Simulation summary

Q: What does r²SCAN give for Ca2AuZn7 [P-4m2]?
A: The states at Fermi level with spin-orbit coupling is 0.45 per eV per atom.